{"formula": "amorphous In-Ga-Zn-O (In:Ga:Zn = 3:2:1)", "case": "In atom (bonded to 6 O; 3.46 Å from the defect) at an O vacancy holding two H (charge +2; as one H on metal and a hydroxyl; the missing O was bonded to 2 In and 1 Ga; nearest metals In at 2.0 Å, In at 2.1 Å, Ga at 2.8 Å, Ga at 3.0 Å and Ga at 3.4 Å)", "xc": "LAK on r2SCAN geometries", "remark": "such values missed their lab check, which had only other elements; a learned potential made the glass", "quadrupole coupling C_Q of ¹¹⁵In [MHz]": -224}
{"formula": "amorphous indium gallium oxide with an atomic In:Ga ratio of 2:1", "case": "In atom (bonded to 6 O; to 5 O without the defect; 2.65 Å from the defect) at interstitial H (charge -1; as a hydroxyl; nearest metals In at 2.5 Å, Ga at 2.6 Å, In at 2.6 Å, In at 2.7 Å and In at 3.3 Å)", "xc": "LAK on r2SCAN geometries", "remark": "such values missed their lab check, which had only other elements; a learned potential made the glass; metals trap two of the electrons, and in HSE06 such forms are almost never as stable as charge +1", "quadrupole coupling C_Q of ¹¹⁵In [MHz]": -165}
{"formula": "amorphous In-Ga-Zn-O (In:Ga:Zn = 3:1:1)", "case": "In atom (bonded to 6 O; 3.94 Å from the defect) at interstitial H (charge -1; as H on metal; nearest metals Zn at 1.6 Å, In at 2.3 Å, In at 2.6 Å, Zn at 3.7 Å and Ga at 3.7 Å)", "xc": "HSE06 on r2SCAN geometries", "remark": "such values missed their lab check, which had only other elements; a learned potential made the glass; usually not the lowest form at this charge; includes a lasting rearrangement of the glass", "quadrupole coupling C_Q of ¹¹⁵In [MHz]": -119}
{"formula": "amorphous indium gallium oxide with an atomic In:Ga ratio of 1:1", "case": "In atom (with a share of the trapped electrons; neighbours O at 2.15, 2.18, 2.20 and 2.47 Å; nearest metal Ga at 2.70 Å; 2.86 Å from the defect) at interstitial H (charge -1; as a hydroxyl; nearest metals Ga at 2.3 Å, Ga at 2.5 Å, In at 2.6 Å, Ga at 2.6 Å and In at 2.9 Å)", "xc": "r²SCAN", "remark": "such values missed their lab check, which had only other elements; a learned potential made the glass; metals trap two of the electrons, and in HSE06 such forms are almost never as stable as charge +1; includes a lasting rearrangement of the glass; the sign means little, as η is near 1", "quadrupole coupling C_Q of ¹¹⁵In [MHz]": 230, "field-gradient asymmetry η": 0.92}
{"formula": "amorphous In-Ga-Zn-O (In:Ga:Zn = 4:1:1)", "case": "In atom (bonded to 5 O; 3.78 Å from the defect) at interstitial H (charge -1; as H on metal; nearest metals Ga at 1.6 Å, In at 2.0 Å, In at 3.1 Å, In at 3.3 Å and In at 3.4 Å)", "xc": "HSE06 on r2SCAN geometries", "remark": "such values missed their lab check, which had only other elements; a learned potential made the glass; usually not the lowest form at this charge; includes a lasting rearrangement of the glass", "quadrupole coupling C_Q of ¹¹⁵In [MHz]": -181}
{"formula": "amorphous In-Ga-Zn-O (In:Ga:Zn = 1:4:1)", "case": "In atom (bonded to 6 O; 3.66 Å from the defect) at an O vacancy (charge +2; the missing O was bonded to 1 In, 2 Ga and 1 Zn; nearest metals In at 2.4 Å, Ga at 2.5 Å, Zn at 2.7 Å, Ga at 2.8 Å and Zn at 3.2 Å)", "xc": "LAK on r2SCAN geometries", "remark": "such values missed their lab check, which had only other elements; a learned potential made the glass; includes a lasting rearrangement of the glass", "quadrupole coupling C_Q of ¹¹⁵In [MHz]": -78}
{"formula": "amorphous indium gallium oxide with an atomic In:Ga ratio of 3:1", "case": "In atom (bonded to 5 O at 2.05 to 2.30 Å), quenched sample no. 6, free of defects", "xc": "r²SCAN", "remark": "such values missed their lab check, which had only other elements; a learned potential made the glass; the sign means little, as η is near 1", "quadrupole coupling C_Q of ¹¹⁵In [MHz]": -268, "field-gradient asymmetry η": 0.95}
{"formula": "amorphous In-Ga-Zn-O (In:Ga:Zn = 5:1:3)", "case": "In atom (bonded to 5 O at 2.00 to 2.20 Å), quenched sample no. 6, free of defects", "xc": "r²SCAN", "remark": "such values missed their lab check, which had only other elements; a learned potential made the glass", "quadrupole coupling C_Q of ¹¹⁵In [MHz]": -192, "field-gradient asymmetry η": 0.12}
{"formula": "amorphous indium gallium oxide with an atomic In:Ga ratio of 1:2", "case": "In atom (bonded to 6 O; to 5 O without the defect; 3.19 Å from the defect) at an O vacancy holding one H (charge +1; as H on metal; the missing O was bonded to 3 Ga; nearest metals Ga at 1.7 Å, Ga at 1.9 Å, Ga at 2.2 Å, In at 3.2 Å and Ga at 3.7 Å)", "xc": "HSE06 on r2SCAN geometries", "remark": "such values missed their lab check, which had only other elements; a learned potential made the glass; includes a lasting rearrangement of the glass; the sign means little, as η is near 1", "quadrupole coupling C_Q of ¹¹⁵In [MHz]": 307}
{"formula": "amorphous indium zinc oxide with an atomic In:Zn ratio of 5:1", "case": "In atom (bonded to 6 O; 2.78 Å from the defect) at interstitial H (charge -1; as a hydroxyl; nearest metals Zn at 2.5 Å, Zn at 2.7 Å, In at 2.8 Å, In at 2.8 Å and In at 2.9 Å)", "xc": "HSE06 on r2SCAN geometries", "remark": "such values missed their lab check, which had only other elements; a learned potential made the glass; it may ionize in a larger cell; metals trap two of the electrons, and in HSE06 such forms are almost never as stable as charge +1; the sign means little, as η is near 1", "quadrupole coupling C_Q of ¹¹⁵In [MHz]": -204}
{"formula": "amorphous indium zinc oxide with an atomic In:Zn ratio of 2:1", "case": "In atom (bonded to 6 O; 3.72 Å from the defect) at interstitial H (charge +1; as a hydroxyl; nearest metals In at 2.6 Å, In at 2.6 Å, In at 2.9 Å, In at 3.4 Å and In at 3.5 Å)", "xc": "HSE06 on r2SCAN geometries", "remark": "such values missed their lab check, which had only other elements; a learned potential made the glass; the sign means little, as η is near 1", "quadrupole coupling C_Q of ¹¹⁵In [MHz]": -292}
{"formula": "amorphous In-Ga-Zn oxide (In:Ga:Zn = 2:3:1)", "case": "In atom (bonded to 5 O at 2.06 to 2.32 Å), defect-free, quenched sample 8", "xc": "HSE06 on r2SCAN geometries", "remark": "such values missed their lab check, which had only other elements; a learned potential made the glass; the sign means little, as η is near 1", "quadrupole coupling C_Q of ¹¹⁵In [MHz]": 189}
{"formula": "amorphous In-Ga-Zn-O (In:Ga:Zn = 5:1:6)", "case": "In atom (bonded to 6 O; 2.72 Å from the defect) at interstitial H (charge +1; as a hydroxyl; nearest metals Zn at 2.4 Å, In at 2.5 Å, In at 2.6 Å, In at 2.7 Å and In at 3.0 Å)", "xc": "r²SCAN", "remark": "such values missed their lab check, which had only other elements; a learned potential made the glass; the structure isn't a minimum in HSE06; the sign means little, as η is near 1", "quadrupole coupling C_Q of ¹¹⁵In [MHz]": -58, "field-gradient asymmetry η": 0.92}
{"formula": "amorphous In2O3", "case": "In atom (bonded to 5 O; 2.45 Å from the defect) at an O vacancy (charge 0; the missing O was bonded to 4 In; nearest metals In at 1.9 Å, In at 2.0 Å, In at 2.4 Å, In at 2.5 Å and In at 3.6 Å)", "xc": "r²SCAN", "remark": "such values missed their lab check, which had only other elements; a learned potential made the glass; it may ionize in a larger cell", "quadrupole coupling C_Q of ¹¹⁵In [MHz]": 180, "field-gradient asymmetry η": 0.80}
{"formula": "amorphous In-Ga-Zn-O (In:Ga:Zn = 1:2:1)", "case": "In atom (bonded to 5 O; 3.38 Å from the defect) at interstitial H (charge -1; as a hydroxyl; nearest metals Ga at 2.4 Å, Ga at 2.4 Å, In at 2.8 Å, Ga at 2.9 Å and Ga at 3.0 Å)", "xc": "HSE06 on r2SCAN geometries", "remark": "such values missed their lab check, which had only other elements; a learned potential made the glass; it may ionize in a larger cell; metals trap two of the electrons, and in HSE06 such forms are almost never as stable as charge +1; includes a lasting rearrangement of the glass", "quadrupole coupling C_Q of ¹¹⁵In [MHz]": -313}
{"formula": "amorphous indium zinc oxide with an atomic In:Zn ratio of 1:2", "case": "In atom (bonded to 5 O at 2.08 to 2.25 Å), quenched sample no. 5, free of defects", "xc": "r²SCAN", "remark": "such values missed their lab check, which had only other elements; a learned potential made the glass", "quadrupole coupling C_Q of ¹¹⁵In [MHz]": 245, "field-gradient asymmetry η": 0.77}
{"formula": "amorphous In-Ga-Zn-O (In:Ga:Zn = 2:1:2)", "case": "In atom (bonded to 4 O; 3.74 Å from the defect) at an O vacancy with one H 2.2 Å away (charge -1; as H on metal; the missing O was bonded to 1 In and 3 Zn; the metals nearest to the vacant site are Zn at 1.5 Å, In at 1.9 Å, Zn at 2.4 Å, Zn at 2.5 Å and Zn at 3.7 Å)", "xc": "HSE06 on r2SCAN geometries", "remark": "such values missed their lab check, which had only other elements; a learned potential made the glass; metals trap two of the electrons, and in HSE06 such forms are almost never as stable as charge +1", "quadrupole coupling C_Q of ¹¹⁵In [MHz]": 282}
{"formula": "amorphous In-Ga-Zn-O (In:Ga:Zn = 10:1:1)", "case": "In atom (bonded to 5 O; 3.46 Å from the defect) at an O vacancy (charge +2; the missing O was bonded to 3 In and 1 Ga; nearest metals Ga at 2.0 Å, In at 2.3 Å, In at 2.4 Å, In at 2.9 Å and In at 3.5 Å)", "xc": "r²SCAN", "remark": "such values missed their lab check, which had only other elements; a learned potential made the glass; includes a lasting rearrangement of the glass", "quadrupole coupling C_Q of ¹¹⁵In [MHz]": -210, "field-gradient asymmetry η": 0.55}
{"formula": "a-InGaZnO4", "case": "In atom (bonded to 5 O; 3.69 Å from the defect) at an O vacancy with one H 4.0 Å away (charge -1; as H on metal; the missing O was bonded to 1 In, 1 Ga and 1 Zn; the metals nearest to the vacant site are Ga at 1.4 Å, In at 1.7 Å, Zn at 2.2 Å, Zn at 3.3 Å and In at 3.5 Å)", "xc": "LAK on r2SCAN geometries", "remark": "such values missed their lab check, which had only other elements; a learned potential made the glass; metals trap two of the electrons, and in HSE06 such forms are almost never as stable as charge +1", "quadrupole coupling C_Q of ¹¹⁵In [MHz]": 266}
{"formula": "amorphous In-Ga-Zn-O (In:Ga:Zn = 2:1:3)", "case": "In atom (bonded to 4 O; to 5 O without the defect; 3.06 Å from the defect) at an O vacancy holding two H (charge +2; as one H on metal and a hydroxyl; the missing O was bonded to 4 In; nearest metals In at 2.2 Å, In at 2.2 Å, In at 2.5 Å, Zn at 3.0 Å and In at 3.1 Å)", "xc": "HSE06 on r2SCAN geometries", "remark": "such values missed their lab check, which had only other elements; a learned potential made the glass; includes a lasting rearrangement of the glass", "quadrupole coupling C_Q of ¹¹⁵In [MHz]": 366}
{"formula": "amorphous In-Ga-Zn-O (In:Ga:Zn = 4:2:3)", "case": "In atom (neighbours O at 2.09, 2.11, 2.13 and 2.14 Å; nearest metal Zn at 3.11 Å; 2.34 Å from the defect) at an O vacancy (charge +2; the missing O was bonded to 1 In, 1 Ga and 1 Zn; nearest metals In at 2.3 Å, Zn at 2.7 Å, Zn at 2.7 Å, Ga at 3.2 Å and Ga at 3.4 Å)", "xc": "LAK on r2SCAN geometries", "remark": "such values missed their lab check, which had only other elements; a learned potential made the glass; includes a lasting rearrangement of the glass; the sign means little, as η is near 1", "quadrupole coupling C_Q of ¹¹⁵In [MHz]": 202, "field-gradient asymmetry η": 0.94}
{"formula": "amorphous indium zinc oxide with an atomic In:Zn ratio of 1:1", "case": "In atom (bonded to 6 O at 2.16 to 2.21 Å), quenched sample no. 6, free of defects", "xc": "HSE06 on r2SCAN geometries", "remark": "such values missed their lab check, which had only other elements; a learned potential made the glass", "quadrupole coupling C_Q of ¹¹⁵In [MHz]": 184}